DFT results

At the vdW-DF-cx level, a (010) film of SrLa5Ag6 (about 8 Å thick ({110} on the underlying cubic axes), with Mg for the outermost Ag) (remark: doubtful) shows a density of electronic states g(E) within roughly 0.2 eV on either side of the Fermi level of 1.318 states/eV per atom.
At the r2SCAN level, a zinc-for-silver substitution (3-fold site) in Ag2BiO3 in Pnn2 (1 in 8) shows a net magnetic moment of the simulation cell (spin only) of 1 Bohr magnetons and a maximum spin magnetic moment on a single atom of 0.172 Bohr magnetons.
At the r2SCAN-L level, BaPt2CuGa4 in R-3m (remark: doubtful: it includes the strain energy of another functional's geometry) shows a ΔH_f of -0.52 eV per atom.
At the HSE06 level, a (100) slab of HfTi2N in Cmmm (4.6 Å film) (remark: doubtful: it includes the strain energy of another functional's geometry) shows a surface energy σ of 2.08 J/m^2.
According to r2SCAN+SOC, a neutral Sc vacancy (site 4 of 6) in Sc6InAlN8 in Cm (32-atom cell, from the pure elements) (remark: doubtful: it includes the strain energy of another functional's geometry) has a defect formation enthalpy ΔH_f of 9.80 eV.
At the LDA level, a (100) slab of GaAl4N5 in I-4 (13.9 Å film) (remark: doubtful: it includes the strain energy of another functional's geometry) shows a surface energy σ of 4.36 J/m^2.
At the WC level, a nickel-for-rhodium substitution in InRhF6 in R-3 (1 in 4) (remark: doubtful: it includes the strain energy of another functional's geometry) shows an energy of substitution of -0.49 eV.
According to PBEsol, a neutral vacant iron site in Fe2IrCo5 in I4/mmm (32-atom cell, from the pure elements) has a defect formation enthalpy ΔH_f of 1.62 eV.
At the HSE06 level, a (100) slab of CaY2O2 in I4/mmm (7.8 Å film) shows an electron work function of 2.74 eV.
At the HSE12 level, a (010) slab of roterbärite (CuPdBiSe3) (7.9 Å film) shows a calculated VBM–CBM gap of 1.16 eV.
According to r2SCAN, a (010) slab of V2CuGa in P2_1/m (9.4 Å film) has a density of electronic states g(E) within roughly 0.2 eV on either side of the Fermi level of 0.669 states/eV per atom.
At the LDA level, TaMn4Zn in F-43m (remark: doubtful) shows a maximum spin magnetic moment on a single atom of 0.003 Bohr magnetons.
At the HSE06 level, a thin (001)-oriented layer of Mg2ZnO3 (about 13 Å thick ({100} on the underlying cubic axes)) shows a calculated lowest direct band-gap energy E_dir of 4.167 eV.
At the r2SCAN+SOC level, a (11-20) slab of Zr4InGeN2 in P-6m2 (4.9 Å film) shows a density of electronic states g(E) within roughly 0.2 eV on either side of the Fermi level of 0.665 states/eV per atom.
According to optB88-vdW, Sc2RhGa3 in P6_3/mmc has a calculated VBM–CBM gap of 0.00 eV.
At the PBEsol level, a (100) slab of ScCoBN in P4/nmm (9.9 Å film) shows a density of electronic states g(E) within roughly 0.2 eV on either side of the Fermi level of 0.459 states/eV per atom.
At the PBEsol level, SrGa2Si2 in P-3m1 shows an average volume per atom of 22.2 Å³ per atom.
At the PBEsol level, a (100) slab of Li3UO4 in I4/mmm (4.4 Å film) shows a valence band maximum below the vacuum level of 2.23 eV.
According to PBEsol, WTi2O6 in P-31m has a C13 of 189.2 GPa, a C33 of 321.4 GPa, a C44 of 150.3 GPa, a maximum spin magnetic moment on a single atom of 0.438 Bohr magnetons, a polycrystalline Poisson's ratio ν (Hill average) of 0.294 and a polycrystalline longitudinal elastic wave velocity v_l of 7.841 km s⁻¹.
According to PBEsol, a neutral vacant germanium site (site 2 of 2) in ScGe2TaO8 in I-4 (24-atom cell, from the pure elements) has a defect formation enthalpy ΔH_f of 11.04 eV.
According to HISS, F substituting for C in Nb2GaC MAX phase in P63/mmc (1 in 8) has a density of electronic states g(E) within roughly 0.4 eV on either side of the Fermi level of 0.281 states/eV per atom.
At the PET-MAD-S 1.6 (machine-learned potential) level, La8SiGeP4Se2 in P-1 shows a ΔH_f of -1.69 eV per atom.
According to PBEsol, Sr2N2Cl in C2/c has a density of electronic states g(E) within roughly 0.4 eV on either side of the Fermi level of 0.376 states/eV per atom.
At the MS-PBEl level, a neutral N interstitial in Hf4ZnN2 in P21/m (28-atom cell) shows a density of electronic states g(E) within roughly 0.4 eV on either side of the Fermi level of 0.288 states/eV per atom.